First-principles data

## cubic C (Fd-3m), N_C at the 30° Shockley partial, Burgers vector 1/6⟨112⟩, line along ⟨110⟩, glide plane (111), core structure: glide set, with its core atoms paired along the line, one defect per 10.1 Å of line
dielectric-dependent r²SCAN hybrid on r²SCAN geometries results
remark: the same calculation in r2SCAN missed its lab check in Si
binding energy to the dislocation (positive if they attract, Fermi level at mid-gap, charge 0 at the core and +1 in the bulk): 2.38 eV

## cubic Pt (Fm-3m), O–vacancy complex, O next to 3 Pt, including the vacancy's formation, O taken from H2O with release of H2
PBEsol on rescaled r²SCAN geometries results
remark: not checked against measurements; run without spin, though r2SCAN would give the crystal moments
solution energy (without zero-point energy): 3.96 eV
solution energy (with zero-point energy from r2SCAN): 3.75 eV

## bare NiSi(010), in the setting Pnma, whose b is the shortest axis versus amorphous SiO2 with 4.1 OH per nm², initial uptake of MoCl5 with no inhibitor, precursor at 10 Pa
transition-state theory on r²SCAN+rVV10 (no better than guessing on published processes) results
remark: this method missed its lab check on sticking probabilities; first steps on ideal surfaces, not a film's selectivity; one patch of a glass that a learned potential made; the slab has a lower form; this approach missed its lab check on selectivity; uptake on NiSi(010) may be too high; uptake on SiO2 may be too low
log10 of the uptake rate on NiSi(010) over that on SiO2 (250 °C): 1.0
log10 of the uptake rate on NiSi(010) over that on SiO2 (400 °C): 1.8
log10 of the uptake rate on NiSi(010) over that on SiO2 (550 °C): 2.2

## clean Si(111)-2×2 with adatoms, band of the symmetric Si-H stretch of SiH3 bonded to Si (one mode per cell) at the reacting site after the step Si2H6(g) → Si2H5* + H* (at an adatom and the nearest rest atom (bare Si and bare Si)), 1.5 nm² cell
GGA-PBEsol results
remark: not checked against measurements; the product may have lower forms; rough, from few k-points
infrared intensity (per cell, summed over both in-plane directions): 73 km/mol